Computed values

| formula | space group | functional | result |
|---|---|---|---|
| C11H16Cu3N6OS3 | P-1 | r2SCAN+rVV10 | band-gap shift per unit pressure 154 meV/GPa; calculated hydrostatic deformation potential of the gap (dE_g/dlnV) -2.22 eV; calculated aV (lowest direct gap) -2.24 eV; modulus of hydrostatic compression 14.4 GPa |
| orthorhombic SrYGa3O7 | No. 35 | r2SCAN meta-GGA | band-gap shift per unit pressure 21.0 meV/GPa; calculated hydrostatic deformation potential of the gap (dE_g/dlnV) -2.21 eV; calculated aV (lowest direct gap) -2.21 eV; modulus of hydrostatic compression 105 GPa |
| triclinic Cs3MnO3 | No. 2 | r2SCAN+U | band-gap shift per unit pressure -27.1 meV/GPa; calculated hydrostatic deformation potential of the gap (dE_g/dlnV) 0.74 eV; calculated aV (lowest direct gap) 0.49 eV; logarithmic volume derivative of the magnetic moment 0.07; modulus of hydrostatic compression 27.5 GPa |
| CuBe2GaTe4 | I-42m | r2SCAN+rVV10 | band-gap shift per unit pressure -18.9 meV/GPa; calculated hydrostatic deformation potential of the gap (dE_g/dlnV) 1.13 eV; modulus of hydrostatic compression 59.7 GPa |
| monoclinic C12H14Cl2I4N2Pb | No. 14 | r2SCAN+rVV10 | band-gap shift per unit pressure -35.1 meV/GPa; calculated hydrostatic deformation potential of the gap (dE_g/dlnV) 0.38 eV; calculated aV (lowest direct gap) 0.37 eV; modulus of hydrostatic compression 10.8 GPa |
| cubic Lu3Au3Sb4 | No. 220 | r2SCAN meta-GGA | band-gap shift per unit pressure -4.6 meV/GPa; calculated hydrostatic deformation potential of the gap (dE_g/dlnV) 0.41 eV; calculated aV (lowest direct gap) -1.03 eV; modulus of hydrostatic compression 90.2 GPa |
| monoclinic Al3AsSe3 | No. 8 | r2SCAN+rVV10 | band-gap shift per unit pressure -26.6 meV/GPa; calculated hydrostatic deformation potential of the gap (dE_g/dlnV) 1.24 eV; calculated aV (lowest direct gap) 1.22 eV; modulus of hydrostatic compression 46.7 GPa |
| monoclinic BaRh4S8 | No. 12 | r2SCAN meta-GGA | band-gap shift per unit pressure 11.0 meV/GPa; calculated hydrostatic deformation potential of the gap (dE_g/dlnV) -1.18 eV; calculated aV (lowest direct gap) -0.72 eV; modulus of hydrostatic compression 107 GPa |
| orthorhombic KPd2F5 | No. 62 | r2SCAN meta-GGA | band-gap shift per unit pressure 12.1 meV/GPa; calculated hydrostatic deformation potential of the gap (dE_g/dlnV) -0.40 eV; calculated aV (lowest direct gap) -0.28 eV; logarithmic volume derivative of the magnetic moment 0.00; modulus of hydrostatic compression 33.5 GPa |
| AgZnRhF6 | P-31c | r2SCAN meta-GGA | band-gap shift per unit pressure -64.4 meV/GPa; calculated hydrostatic deformation potential of the gap (dE_g/dlnV) 3.26 eV; calculated aV (lowest direct gap) 3.15 eV; modulus of hydrostatic compression 50.6 GPa |
| trigonal actinium oxide | No. 164 | r2SCAN meta-GGA | band-gap shift per unit pressure 46.3 meV/GPa; calculated hydrostatic deformation potential of the gap (dE_g/dlnV) -4.73 eV; modulus of hydrostatic compression 102 GPa |
| triclinic CoMnP2O7 | No. 1 | r2SCAN+U | band-gap shift per unit pressure -8.6 meV/GPa; calculated hydrostatic deformation potential of the gap (dE_g/dlnV) 1.11 eV; calculated aV (lowest direct gap) 1.13 eV; logarithmic volume derivative of the magnetic moment 0.03; modulus of hydrostatic compression 130 GPa |
| K3V3O8 | P-3m1 | r2SCAN+U | band-gap shift per unit pressure -16.8 meV/GPa; calculated hydrostatic deformation potential of the gap (dE_g/dlnV) 0.98 eV; calculated aV (lowest direct gap) 0.94 eV; logarithmic volume derivative of the magnetic moment 0.08; modulus of hydrostatic compression 58.3 GPa |
| Mg3Cr2O8 | C2221 | r2SCAN+U | band-gap shift per unit pressure -1.4 meV/GPa; calculated hydrostatic deformation potential of the gap (dE_g/dlnV) 0.17 eV; calculated aV (lowest direct gap) 0.03 eV; logarithmic volume derivative of the magnetic moment 0.39; modulus of hydrostatic compression 120 GPa |
| Ti4O7 | P1 | r2SCAN+U | band-gap shift per unit pressure -10.6 meV/GPa; calculated hydrostatic deformation potential of the gap (dE_g/dlnV) 1.97 eV; logarithmic volume derivative of the magnetic moment 0.52; modulus of hydrostatic compression 187 GPa |
| tetragonal CaMg3SiN4 | No. 88 | r2SCAN meta-GGA | band-gap shift per unit pressure 43.5 meV/GPa; calculated hydrostatic deformation potential of the gap (dE_g/dlnV) -5.62 eV; calculated aV (lowest direct gap) -6.33 eV; modulus of hydrostatic compression 129 GPa |
| orthorhombic mercury(I) tellurite | No. 28 | r2SCAN+rVV10 | band-gap shift per unit pressure -162 meV/GPa; calculated hydrostatic deformation potential of the gap (dE_g/dlnV) 3.26 eV; calculated aV (lowest direct gap) 3.39 eV; modulus of hydrostatic compression 20.2 GPa |
| orthorhombic Ti3VO8 | No. 21 | r2SCAN+U | band-gap shift per unit pressure -9.2 meV/GPa; calculated hydrostatic deformation potential of the gap (dE_g/dlnV) 1.30 eV; calculated aV (lowest direct gap) 1.66 eV; logarithmic volume derivative of the magnetic moment 0.35; modulus of hydrostatic compression 141 GPa |
| rhombohedral Cu3ScSe3 | No. 148 | r2SCAN meta-GGA | band-gap shift per unit pressure -11.0 meV/GPa; calculated hydrostatic deformation potential of the gap (dE_g/dlnV) 0.78 eV; calculated aV (lowest direct gap) -0.20 eV; modulus of hydrostatic compression 70.8 GPa |
| tetragonal Ag2MgGeTe4 | No. 121 | r2SCAN+rVV10 | band-gap shift per unit pressure 41.6 meV/GPa; calculated hydrostatic deformation potential of the gap (dE_g/dlnV) -1.87 eV; calculated aV (lowest direct gap) -1.87 eV; modulus of hydrostatic compression 45.0 GPa |
| triclinic ordered Ba0.5Ca1.5Si5O3N6 | No. 1 | r2SCAN meta-GGA | band-gap shift per unit pressure 30.0 meV/GPa; calculated hydrostatic deformation potential of the gap (dE_g/dlnV) -4.29 eV; calculated aV (lowest direct gap) -6.85 eV; modulus of hydrostatic compression 143 GPa |
| orthorhombic LiAlB14 | No. 74 | r2SCAN meta-GGA | band-gap shift per unit pressure -2.4 meV/GPa; calculated hydrostatic deformation potential of the gap (dE_g/dlnV) 0.49 eV; calculated aV (lowest direct gap) -0.47 eV; modulus of hydrostatic compression 199 GPa |
| cubic InHfF6 | No. 225 | r2SCAN meta-GGA | band-gap shift per unit pressure -32.4 meV/GPa; calculated hydrostatic deformation potential of the gap (dE_g/dlnV) 1.94 eV; calculated aV (lowest direct gap) 1.19 eV; logarithmic volume derivative of the magnetic moment 0.44; modulus of hydrostatic compression 59.9 GPa |
| trigonal ordered CdTe0.2Se0.8 | No. 156 | r2SCAN+rVV10 | band-gap shift per unit pressure 20.2 meV/GPa; calculated hydrostatic deformation potential of the gap (dE_g/dlnV) -1.03 eV; calculated aV (lowest direct gap) -1.03 eV; modulus of hydrostatic compression 51.1 GPa |